- Ca2MgNi2 (Immm), (100) surface, 10.3 Å film: WC surface energy σ 1.22 J/m2
- intermetallic TaRu₂In(110) surface (Fm3̄m, cubic), 6.7 Å film: WC (remark: doubtful: it includes the strain energy of another functional's geometry) surface energy σ 2.39 J/m2
- yttrium gold silicide YAuSi (Pnma, orthorhombic), (001) surface plane, 7.7 Å film: DFT (PBEsol) surface energy σ 1.69 J/m2
- intermetallic Sc₂NiGa(110) surface (P4/mmm, tetragonal), 9.1 Å film: DFT-LDA (remark: doubtful: it includes the strain energy of another functional's geometry) surface energy σ 1.53 J/m2